DFT results

substrate-free HfO2 film with a thickness of 5 cation layers, cut parallel to the (111) plane of the polar Pca21 crystal, polar axis c, with 4 × (O replaced by 2 F) on each face per 45 Å² cell | r2SCAN+rVV10 (remark: not checked against measurements; the k-mesh can miss a band edge) | depth of the bulk conduction band minimum below the vacuum level of the negative polar face: 4.11 eV
cubic TaC in No. 225, La diffusion by exchange with a vacancy, on Ta's site, paired with a vacancy of Ta | PBEsol on r2SCAN geometries (remark: not checked against measurements) | impurity–vacancy binding energy (positive if attractive): -0.06 eV
β-Si3N4 in No. 176, complex formed by a C dopant on a Si site and a C dopant on a Si site (CSi–CSi), net spin 1 μB at charge +1 and 0 μB at charge 0, in a metastable form at charge 0 | HSE06 + one-dimensional multiphonon theory (remark: the pair isn't bound at some charges; such values missed their lab check badly, and real capture can be far faster) | hole capture cross section by direct multiphonon emission at 300 K for the defect in charge state 0: 4.3e-15 cm² | hole capture cross section by direct multiphonon emission at 150 K for the defect in charge state 0: 5.9e-15 cm² | hole capture cross section by direct multiphonon emission at 450 K for the defect in charge state 0: 3.8e-15 cm² | hole capture coefficient Cp at 300 K by direct multiphonon capture, initial charge state 0: 5e-08 cm³/s | Ea(σp) near 300 K, q = 0 before capture: -0.01 eV
cubic Mo in No. 229, cleavage along a (100) plane doped with Be at Mo sites, 2.52 Be per nm² or 1 per 4 primitive cells of the plane, neutral cell, cut between atomic planes 1.58 Å apart | RPBE on rescaled r2SCAN geometries (remark: not checked against measurements; may be of another magnetic state) | relaxed work of separation W_sep (both surfaces combined): 5.42 J/m2